Computed values

crystal & symmetry & system & theory & remark & result \\
\hline
single Ga atom on freestanding monolayer h-BN with a tetravacancy (one B and its three nearest neighbours missing) & - & - & rev-vdW-DF2 on r2SCAN+rVV10 geometries & the same calculation in r2SCAN+rVV10 missed its lab check & E$_{bind}$ at the most favourable binding site, free-atom reference, positive when bound 1.16 eV; most favorable site energy, adatom on the perfect sheet as reference -0.86 eV \\
Cu & Fm-3m & Mn_Cu-H_i pair, supercell of 108 sites, pair distance 4.01 Å, 1 shared host neighbour, H with 6 neighbouring Cu & RPBE on rescaled r2SCAN geometries & not checked against measurements & binding energy (positive for attraction) 0.015 eV \\
Cr adatom on freestanding perfect graphene, biaxially stretched by 4% & - & - & rev-vdW-DF2 on r2SCAN+rVV10 geometries & the same calculation in r2SCAN+rVV10 missed its lab check & E$_{bind}$ at the most favourable binding site, free-atom reference, positive when bound 0.60 eV; transition-state energy relative to the isolated atom, for passage through the sheet 5.11 eV \\
Na/1H-MoS$_2$ free-standing monolayer with a four-S vacancy cluster made of two adjacent empty columns (one Na atom) & - & - & RPBE on r2SCAN+rVV10 geometries & the same calculation in r2SCAN+rVV10 missed its lab check; a lower state that displaces an atom of the sheet isn't counted & E$_{bind}$ at the most favourable binding site, free-atom reference, positive when bound 2.20 eV; most favorable site energy, adatom on the perfect sheet as reference -1.33 eV \\
single Fe adatom on free-standing monolayer h-BN containing a B monovacancy with its 3 edge atoms substituted by O & - & - & RPBE on r2SCAN+rVV10 geometries & the same calculation in r2SCAN+rVV10 missed its lab check & E$_{bind}$ at the most favourable binding site, free-atom reference, positive when bound -0.06 eV; transition-state energy relative to the isolated atom, for passage through the sheet 1.82 eV; most favorable site energy, adatom on the perfect sheet as reference -0.09 eV; saddle-point energy for permeation through the sheet, relative to an adatom on the pristine sheet 1.67 eV \\
Mo adatom on a free-standing 1T-PtS$_2$ monolayer containing a single top-layer S vacancy & - & - & rev-vdW-DF2 on r2SCAN+rVV10 geometries & the same calculation in r2SCAN+rVV10 missed its lab check; a lower state that displaces an atom of the sheet isn't counted & E$_{bind}$ at the most favourable binding site, free-atom reference, positive when bound 4.66 eV; most favorable site energy, adatom on the perfect sheet as reference -1.89 eV \\
one manganese atom on free-standing graphene with a single carbon vacancy whose 3 rim atoms are replaced by nitrogen & - & - & rev-vdW-DF2 on r2SCAN+rVV10 geometries & the same calculation in r2SCAN+rVV10 missed its lab check & E$_{bind}$ at the most favourable binding site, free-atom reference, positive when bound 3.93 eV; transition-state energy relative to the isolated atom, for passage through the sheet -2.15 eV; most favorable site energy, adatom on the perfect sheet as reference -3.73 eV; saddle-point energy for permeation through the sheet, relative to an adatom on the pristine sheet -1.95 eV \\
single K atom on freestanding pristine monolayer WS$_2$ in the 1H phase & - & - & rev-vdW-DF2 on r2SCAN+rVV10 geometries & the same calculation in r2SCAN+rVV10 missed its lab check & E$_{bind}$ at the most favourable binding site, free-atom reference, positive when bound 1.18 eV; transition-state energy relative to the isolated atom, for passage through the sheet 10.14 eV \\